DFT (r2SCAN) run on Ca3Pt4Ga7 (space group C2/m) finished: DOS at the Fermi level = 0.34 per eV per atom